Calculated properties

formula	space group	theory	theoretical band gap Eg [eV]
orthorhombic CsLuAsO₄F	Pna2₁, No. 33	HSEsol	6.13